First-principles data

TM run on Bi2S2Se (Immm), (010) surface, 5.5 Å film finished: electron affinity = 3.9 eV
optB88-vdW run on zirconium copper arsenide Zr2CuAs4 (P-4m2), neutral As-on-Zr antisite (As_Zr), 28 atoms/cell finished: density of states within about 0.4 eV of the Fermi level = 0.280 states/eV per atom